Simulation summary

## monoclinic ZrO2 in P21/c, Al on Zr's site next to Sr on Zr's site, charge -3
r²SCAN results
Bader partial charge q on one oxygen atom lying 4.0 Å from the defect center: -1.36 e
Bader partial charge q on one oxygen atom lying 4.4 Å from the defect center: -1.36 e

## amorphous La2O3 with one added Ir atom, averaged over cells with only the lowest-energy site of each counted
r2SCAN+rVV10 on r2SCAN geometries results
remark: not checked against measurements; a learned potential made the glass; charge or spin leaves the guest in some cells
(0/+) charge transition level above the VBM: 2.52 eV

## amorphous phase of In-Ga-Zn-O with 1:3:2 cation stoichiometry, O atom (bonded to 2 Ga and 2 Zn; 3.48 Å from the defect) at interstitial H (charge -1; as a hydroxyl; nearest metals Zn at 2.4 Å, Ga at 2.4 Å, In at 2.7 Å, Zn at 2.8 Å and Zn at 2.8 Å)
LAK on r2SCAN geometries results
remark: such values missed their lab check; a learned potential made the glass; metals trap two of the electrons, and in HSE06 such forms are almost never as stable as charge +1
¹⁷O quadrupole coupling constant (C_Q): 2.87 MHz

## lone zirconium atom on a free-standing one-layer 1H-MoSe2 membrane with one missing Se atom in the top face
HSE06+rVV10 on r2SCAN+rVV10 geometries results
remark: not checked against measurements; from below, a trap on the path costs more to leave; the highest hop lies on one face, not in the crossing; assumes that the spin changes freely
through-sheet diffusion barrier from above, starting at the landing site: 4.30 eV
energy barrier for penetration through the sheet from below, measured from the landing site: 0.62 eV

## unsupported 6-cation-layer HfO2 (-111) slab cleaved from the monoclinic P21/c phase, 2 H2O per face per 44 Å² cell, 2 Al_Hf and 1 O vacancy, second-layer cation dopants
LDA on r2SCAN+rVV10 geometries results
remark: the same calculation in r2SCAN+rVV10 missed its lab check
E_seg (referenced to the film center, negative if favorable): -0.437 eV per Al

## Rh at the Σ11 (332)[1-10] symmetric tilt grain boundary in bcc Mo, substituting for Mo 3.8 Å from the boundary plane, one solute atom per 0.93 nm²
r²SCAN results
remark: this method missed its lab check
energy of the segregated solute minus that of the solute on a substitutional site in bulk Mo: -0.35 eV

## otherwise clean GaP(110), reaction C2H5* → H* + C2H4(g) (β-hydride elimination; the group's β H atom goes to a surface P atom that is bonded to its site) at two bonded surface atoms (Ga-C2H5 and bare P), 1.25 nm² cell
RPBE//r2SCAN+rVV10 results
remark: not checked against measurements
energy of reaction to the separated products: 0.66 eV
energy of reaction to the adsorbed products (desorption not included): 0.70 eV
product desorption energy: -0.05 eV

## Co(CO)2(ads) on (Al,Co)-terminated CoAl(110) with Al(CH3)(ads) already present at 6.6 nm⁻², supercell area of 0.91 nm²
RPBE//rev-vdW-DF2 results
remark: the same calculation in rev-vdW-DF2 missed its lab check on clean surfaces; the layer rearranges into a higher form than its reference, and a lower one may exist; an adsorbed state may be short-lived
formation energy relative to Co(s), CH4(g), H2O(g) and H2(g): 3.99 eV

## Zn_6 cluster on monolayer WS2, most stable cluster geometry obtained, surface reaction not included
HSE06+D3(BJ)//r2SCAN+rVV10 results
remark: the same calculation in r2SCAN+rVV10 missed its lab check; a larger cell may hold a lower, longer shape
energy gain per atom on clustering of isolated adatoms (positive if clustering is favourable): 0.18 eV
cohesive energy per atom of the adsorbed cluster, including its bonding to the surface, vs. free atoms (positive = bound): 0.57 eV
dissociation energy into adsorbed 4-atom and 2-atom clusters: 0.89 eV

## Ge(100)-(2×1) surface with one OH and one H per dimer (all OH on the same side of the dimer row), etch step (*Ge)2(*GeH)Ge(OH) + HF(g) + HF(g) → (*Ge)2(*GeH)GeF + HF(g) + H2O(g) (HF replacing OH, with a second HF as the proton's relay), at the Ge initially bonded to O at 1.80 Å and to Ge at 2.44, 2.45 and 2.52 Å, breaking its 1.80 Å bond, 1.28 nm² cell
RPBE//r2SCAN+rVV10 results
remark: not checked against measurements
co-adsorption energy of the two reactant molecules (negative if bound): -0.94 eV
E_rxn (non-interacting products minus non-interacting reactants): -0.35 eV
energy change on forming the adsorbed products from the separated reactants: -0.68 eV
ΔE_des for removal of both gas-phase products: 0.33 eV

## amorphous In-Zn-O with In:Zn = 1:1, O atom (neighbours Zn at 1.95 Å (which has 4 O), Zn at 1.97 Å (4 O), In at 2.09 Å (6 O), In at 2.47 Å (5 O); 2.95 Å from the defect) at an O vacancy holding one H (charge +1; as H on metal; the missing O was bonded to 1 In and 2 Zn; nearest metals Zn at 1.7 Å, Zn at 1.9 Å, In at 2.2 Å, Zn at 3.3 Å and Zn at 3.5 Å)
LAK ΔSCF on r2SCAN geometries results
remark: not checked against measurements; a learned potential made the glass; without the cell's charged background, about 0.2 eV higher per unit of positive charge
O 1s BE shift vs. mean O BE of the defect-free film: 0.08 eV

## Zn-W co-doped wurtzite GaN with 37.5% Zn and 12.5% W on the cation sites, no applied stress, one SQS realization with cell contents Ga24Zn18W6N48
HSE results
remark: not checked against measurements
lattice constant a: 3.264 Å
c lattice parameter: 5.258 Å